Formula; Space group; Method; Remark; Energy of formation [eV/atom]
AuScGe; P63mc, #186; PW91; doubtful: it includes the strain energy of another functional's geometry; -0.75
MoVS2Se2; P3m1; PBE+D3(BJ); -; -0.84
Bi7AsSe4; P3m1, #156; PBE+D3(BJ); -; -0.16
Al4As3Sb; R3m, #160; PET-OMAD-S+D3(BJ) (machine-learned potential); -; -0.25